Ga$_2$Se$_4$Te (space group I4/m), Se vacancy | HSE06 | transition level (0/2+) above E$_v$: 0.55 eV | transition level (0/2+) below E$_c$: 1.65 eV | acceptor level (-/0) above E$_v$: 0.83 eV | acceptor level (-/0) below E$_c$: 1.37 eV
Rb2AgNbS4 (space group Fddd), N on S's site | r2SCAN+rVV10 with HSE06 band edges (remark: further charges may be stable) | acceptor level (-/0) above E$_v$: 1.31 eV | acceptor level (-/0) below E$_c$: 1.82 eV
half-Heusler BiCoZr, substitutional Te impurity at the Bi site | HSE06 (remark: further charges may be stable) | donor level (0/+) above E$_v$: 1.29 eV | donor level (0/+) below E$_c$: 0.03 eV
BeK$_4$P$_2$ (space group R$\bar{3}$m), substitutional Cu impurity at the Be site | HSE06 (remark: further charges may be stable) | donor level (0/+) above E$_v$: 0.01 eV | donor level (0/+) below E$_c$: 1.88 eV | acceptor level (-/0) above E$_v$: 1.11 eV | acceptor level (-/0) below E$_c$: 0.78 eV
Mg$_2$Te$_3$Zn (space group Cc), antisite Zn on the Te sublattice, Wyckoff site 4a, x = 0.38, y = 0.08, z = 0.14 | DD-RSH-CAM | double acceptor level (2-/-) above E$_v$: 3.01 eV | double acceptor level (2-/-) below E$_c$: 0.53 eV
IGZO (InGaZnO$_4$) (space group P2/m), N–vacancy defect pair (N$_\text{O}$–V$_\text{In}$), ordered alloy | r²SCAN (remark: N_O–v_In(+4) may not be converged; N_O–v_In(+2) may not be converged) | transition level (2+/4+) above E$_v$: -0.07 eV
wurtzite InSb (space group P63mc), Sn on Sb's site | HSE06 | acceptor level (-/0) above E$_v$: 0.03 eV | acceptor level (-/0) below E$_c$: 0.34 eV
HgMgO$_2$ (space group R$\bar{3}$m), substitutional La impurity at the Hg site | DD-RSH-CAM (remark: further charges may be stable) | double donor level (+/2+) above E$_v$: 0.68 eV | double donor level (+/2+) below E$_c$: 3.62 eV | donor level (0/+) above E$_v$: 3.58 eV | donor level (0/+) below E$_c$: 0.73 eV